DFT results

Compound & System & Theory & Remark & Ionisation energy [eV] \\
\hline
indium(II) sulfide (InS) & atomically thin sheet & PBEsol & - & 6.40 \\
GeMoTe$_3$ & atomically thin sheet & r2SCAN & doubtful & 5.17 \\
Hf$_2$N$_2$ClBr & atomically thin sheet & r2SCAN+rVV10 & doubtful & 6.63 \\
MoSSe & sheet & HSE06 & doubtful & 6.45 \\
MoSTe & sheet & r2SCAN & doubtful & 6.10 \\
WMoS4 & sheet & r2SCAN & - & 6.02 \\
GeSSe & atomically thin sheet & r2SCAN & doubtful & 6.34 \\
BiSbSe$_3$ & atomically thin sheet & HSE06 & - & 6.02 \\